Compound & Space group & Method & Result \\
\hline
Hf3S2Se3Te & Cm & r²SCAN+D3(BJ) & mean Hf-site bond distance (CN = 6) 2.680 Å \\
LaPtAs & Cmcm & r²SCAN+SOC & mean atomic volume 22.5 Å3/atom \\